Calculated properties

Within a mean-field microkinetic model on RPBE//rev-vdW-DF2 (worse than guessing on published processes), a thermal MoI<sub>4</sub>/SiH<sub>4</sub>/H<sub>2</sub> ALD process for MoSi<sub>2</sub> on the Si-terminated (10-11) face of hexagonal MoSi<sub>2</sub> (doses: 10 Pa for 2 s then 100 Pa for 10 s then 100 Pa for 10 s, with 5 s purges) (remark: this model missed its lab check; growth from the precursor alone may be false; saturation is unsure, as dense layers rebuild the surface; unlimited, CVD-like growth from an endless supply of gas, off the film's composition) is found to have a net per-cycle Mo growth at 200 °C of 1.4 atoms/nm², a net per-cycle Si growth at 200 °C of 0.45 atoms/nm², a net per-cycle Mo growth at 300 °C of 25 atoms/nm², a net per-cycle Si growth at 300 °C of 7.8 atoms/nm², a net per-cycle Mo growth at 400 °C of 340 atoms/nm² and a net per-cycle Si growth at 400 °C of 52 atoms/nm².
the thermal ALD cycle MoI<sub>4</sub> → purge → SiH<sub>2</sub>I<sub>2</sub> → purge for Mo<sub>5</sub>Si<sub>3</sub> on the Si-terminated (110) surface of Mo<sub>5</sub>Si<sub>3</sub> (doses: 10 Pa for 2 s then 100 Pa for 10 s, with 5 s purges) was studied in a mean-field microkinetic model on r²SCAN+rVV10//rev-vdW-DF2 (worse than guessing on published processes) (remark: this model missed its lab check; growth from the precursor alone may be false; some by-products' volatility is assumed; no growth of Mo5Si3; that may be false, as this functional puts deposition too far uphill), where its net per-cycle Mo growth at 400 °C equals 0.00 atoms/nm² and its net per-cycle Si growth at 400 °C equals 0.0098 atoms/nm².
thermal atomic layer deposition of Mo on the (111) face of molybdenum from allyldicarbonyl(cyclopentadienyl)molybdenum(II) and then O<sub>2</sub> (doses: 10 Pa for 2 s then 100 Pa for 10 s, with 5 s purges) was studied in a mean-field microkinetic model on r²SCAN+rVV10//rev-vdW-DF2 (worse than guessing on published processes) (remark: this model missed its lab check; the growth of metal is probably false, as such processes give oxides; the precursor already loosens a ligand as it lands; the model has no sink for the precursor's carbon, so any that stays limits growth; saturation is unsure, as dense layers rebuild the surface; self-limited growth), where its net per-cycle Mo growth at 400 °C equals 2.7 atoms/nm².
Within a mean-field microkinetic model on r²SCAN+rVV10//rev-vdW-DF2 (worse than guessing on published processes), thermal ALD Mo2N from Mo(CO)6 + NH3 (in that order) on Mo/N-terminated β-Mo2N(001) (doses: 10 Pa for 2 s then 100 Pa for 10 s, with 5 s purges) (remark: this model missed its lab check; the model lacks some of a nitride's states, so a lack of growth may be false; growth from the precursor alone may be false; the model has no sink for the precursor's carbon, so any that stays limits growth; saturation is unsure, as dense layers rebuild the surface; unlimited, CVD-like growth from an endless supply of gas, off the film's composition, with solid C favoured; the amount may depend on the film's assumed reach) is found to have a net per-cycle Mo growth at 400 °C of 5200 atoms/nm² and a net per-cycle N growth at 400 °C of 5200 atoms/nm².
Within a mean-field microkinetic model on rev-vdW-DF2 (worse than guessing on published processes), the thermal ALD cycle MoF<sub>6</sub> → purge → SiH<sub>3</sub>CH<sub>3</sub> → purge for Mo<sub>3</sub>Si on the Si-terminated (110) surface of Mo<sub>3</sub>Si (doses: 10 Pa for 2 s then 100 Pa for 10 s, with 5 s purges) (remark: this model missed its lab check; saturation is unsure, as dense layers rebuild the surface; no growth of Mo3Si, with solid C favoured; that may be false, as this functional puts deposition too far uphill) is found to have a net per-cycle Mo growth at 200 °C of 0.00 atoms/nm² and a net per-cycle Si growth at 200 °C of 0.041 atoms/nm².